DFT results

r²SCAN molecular dynamics predicts that the recoil ejection of HfBr2 from the surface of reconstructed m-HfO2(001) (initially bare) with 2.8 per nm² of O→2 Br substitutions (E_kick = 11.77 eV away from the surface along its normal, on HfBr2 as a whole incl. bridging ligands, single run, 3 Hf-O and 2 Br-Hf anchoring bonds, Hf 2.47 Å below the topmost atom, 1.06 nm² cell, 0 K) (remark: may be off, as the trajectory didn't conserve energy well) has an angle of departure from the surface normal as the recoiling HfBr2O comes clear of 52 degrees, a parallel kinetic energy E∥ of HfBr2O on clearing the surface of 0.80 eV, a rovibrational kinetic energy of HfBr2O as it clears the surface of 0.90 eV, a slab kinetic energy as HfBr2O clears the surface of 1.61 eV and a greatest atomic displacement in the substrate at the instant the recoiling HfBr2O escapes of 1.00 Å.